Computed values

1. a-InGaZnO4, O atom (bonded to 2 In and 2 Ga at 1.90 to 2.26 Å), undefected host, quenched structure no. 8: LAK on r2SCAN geometries (remark: such values missed their lab check; a learned potential made the glass) ¹⁷O NMR quadrupolar coupling parameter C_Q 2.34 MHz